Simulation summary

Within r²SCAN+rVV10, a single Ga adatom on bare InP(110) is found to have a d(ad–P), shortest, most stable site of 2.57 angstrom, an adatom z coordinate at its ground-state site, with the clean surface's topmost atom at z = 0 of 0.71 angstrom, a Bader charge at the most stable site of 0.28 e and a magnitude of the adatom's Hirshfeld magnetic moment (spin only) at the lowest-energy site of 0.29 Bohr magnetons.